- In7Sn3 (P63mc): r²SCAN (remark: doubtful: it relaxed to a cell whose proportions differ from the given one's by over 8%) DOS near E$_F$ (about ±0.4 eV) 0.467 states/eV per atom
- tetragonal Mn$_2$Fe$_2$Co$_3$ intermetallic (I4/mmm): r²SCAN net spin moment 2.03 μ_B/atom
- MgZn2Al2 (I4/mmm): HSE06 DOS near E$_F$ (about ±0.2 eV) 0.227 states/eV per atom
- rhombohedral titanium tantalum carbide Ti$_5$Ta$_3$C$_4$ (R3m): HSE06 DOS near E$_F$ (about ±0.4 eV) 0.450 states/eV per atom
- BaPb4Se5 (Immm): PET-OMat-S (machine-learned potential) formation energy per atom -0.85 eV/atom
- tetragonal Sc$_2$Ag$_3$ intermetallic (I4/mmm), Cu-on-Ag substitution (next to 9 Ag and 5 Sc), 1 in 15: TASK DOS near E$_F$ (about ±0.4 eV) 0.536 states/eV per atom
- tetragonal Zr$_2$AuAg intermetallic (I4/mmm), (100) facet, 6.3 Å film: HISS (remark: doubtful) DOS near E$_F$ (about ±0.2 eV) 0.879 states/eV per atom
- tetragonal Pt$_9$In$_2$Bi intermetallic (P4/mmm): r²SCAN cell parameter a 4.049 Å, c 12.16 Å
- trigonal NiCu$_2$ intermetallic (P-3m1), neutral Cu antisite on the Ni site, 27-atom cell, Cu-rich: r²SCAN+rVV10 ΔE$_f$ -0.02 eV
- Cd4SnSe5 (C2/m), neutral Se vacancy (site 3 of 3), 30-atom cell: PBEsol DOS near E$_F$ (about ±0.4 eV) 0.167 states/eV per atom
- cubic Mg$_4$Bi$_3$ intermetallic (I-43d): r²SCAN DOS near E$_F$ (about ±0.4 eV) 0.484 states/eV per atom
- K2HgCl4 (C2/m), (010) surface, 4.2 Å film: HSE06 electron affinity 3.05 eV
- delafossite CuInO$_2$, S-on-O substitution, 6.25% S: HSE06 calculated largest E$_g$ near the Fermi energy 1.698 eV, calculated energy gap between occupied and unoccupied states 1.698 eV
- orthorhombic PbBrI (Pnma): r²SCAN cell parameter a 8.891 Å, unit cell dimension b 4.477 Å, c 10.84 Å
- TlGeSbBr6 (P312), neutral Br vacancy, 27-atom cell: GW (G₀W₀@r²SCAN) (remark: doubtful) calculated largest E$_g$ near the Fermi energy 1.822 eV
- MoRuAl4 (Cmmm), (010) surface, 16.9 Å film: WC DOS near E$_F$ (about ±0.2 eV) 0.632 states/eV per atom
- CaPt3PdB (P6/mmm): vdW-DF3-opt1 DOS near E$_F$ (about ±0.4 eV) 0.460 states/eV per atom
- Fe$_5$Rh intermetallic, (100)-cut slab, about 13 Å thick, with Cu for the outermost Fe: r²SCAN electron work function 4.36 eV
- orthorhombic Ga$_7$AlP$_6$As$_2$ (Cmm2), B-on-Ga substitution (site 5 of 5), 7.14% B: HSE06 cell parameter a 7.732 Å, unit cell dimension b 7.731 Å, c 10.89 Å, avg. dopant–NN distance (4 neighbors) 2.069 Å, ΔV$_{atom}$/V$_{atom}$ -3.264 %
- Mn$_4$FePtNi$_4$ intermetallic, (110)-cut slab, about 9 Å thick (on the ordered crystal's own axes), with Co for the outermost Mn: HISS DOS near E$_F$ (about ±0.2 eV) 0.136 states/eV per atom, spin polarization near the Fermi level 22.42 %, maximum local spin moment 4.220 μB
- K5CuSb2 (R-3m), Ni substituting for Cu, 1 in 4: SevenNet-0 (machine-learned potential) substitutional energy 0.75 eV
- monoclinic lead gallium fluoride PbGaF$_5$ (C2/c): SevenNet-0 (machine-learned potential) formation energy per atom -2.51 eV/atom
- orthorhombic CaFeOSe (Pnma), neutral Fe vacancy, 32-atom cell: r²SCAN+rVV10 net μ$_{spin}$ per cell 4 μB, maximum local spin moment 3.593 μB
- tetragonal Cr$_4$Ru intermetallic (I4/m), (100) facet, 12.8 Å film: PBEsol DOS near E$_F$ (about ±0.2 eV) 1.115 states/eV per atom